Q: What does r2SCAN+rVV10 give for Au6AlP3 (space group No. 2)?
A: The mean atomic volume is 18.4 A^3/atom.

Q: What does r2SCAN+rVV10 give for Ga2TiS5 (space group P21/c)?
A: The formation enthalpy is -0.98 eV per atom.

Q: What does DFT (r2SCAN) give for Y2ScZrO5N (space group No. 160)?
A: The density ρ is 4.89 g/cm³, the formation energy ΔE_cp relative to the most competing phases is 66 meV per atom and the E_coh per atom is 7.15 eV per atom.

Q: What does DFT (r2SCAN) give for Au2GaSi2 (space group No. 164)?
A: The formation enthalpy is -0.06 eV per atom.

Q: What does DFT-PBEsol give for Nb4Fe2Ge (space group P6/mmm)?
A: The density ρ is 8.94 g/cm³ and the density of states at the Fermi energy is 0.93 per eV per atom.

Task: estimate the revTPSS result for ScNbFe3Co (space group R3m).
Answer: mean atomic volume 12.9 A^3/atom

Task: estimate the hybrid DFT (HSE06) result for NbV7Te8 (space group No. 164).
Answer: calculated band gap 0.88 eV

Q: What does DFT (r2SCAN) give for Cs2ZnSiS4 (130) (space group No. 5)?
A: The E_surf is 0.20 J/m².

Q: What does r2SCAN+rVV10 give for Ru2SeS3 (11-20) (space group No. 148) (remark: may be polar)?
A: The E_surf is 1.77 J/m².

Q: What does r2SCAN+U give for FeMoF6 (space group No. 91)?
A: The formation enthalpy is -2.69 eV per atom.

Task: estimate the r2SCAN+rVV10 result for Zr2Ta6O19 (space group No. 193).
Answer: net magnetic moment μ 0.00 μB per atom

Task: estimate the r2SCAN+DMFT at 600 K with a fixed double counting, paramagnetic result for Co3Pt (space group No. 187) (double counting: fixed, bands: r2scan, kelvin: 600).
Answer: gap in the paramagnetic DMFT spectral function 0.0 eV, maximum persistent local magnetic moment along one axis in the paramagnetic state (DMFT) 0.90 Bohr magnetons and largest equal-time local moment ⟨m_z²⟩^(1/2) from dynamical mean-field theory (DMFT) 1.65 Bohr magnetons

Q: What does hybrid DFT (HSE06) give for BeNi3O4 (space group No. 160)?
A: The formation enthalpy is -1.69 eV per atom.

In experiments on YCuO2 (phase not stated), the optical gap is 3.5 eV.
Task: estimate the DFT (r2SCAN) result for YCuO2 (space group No. 123).
Answer: calculated band gap 0.00 eV

Task: estimate the r2SCAN+rVV10 result for Sn2IrO6 (space group No. 166).
Answer: mean atomic volume 12.2 A^3/atom

Q: What does DFT (r2SCAN) give for Nb3Mn3ZnSi2 (space group No. 190)?
A: The mean atomic volume is 14.9 A^3/atom.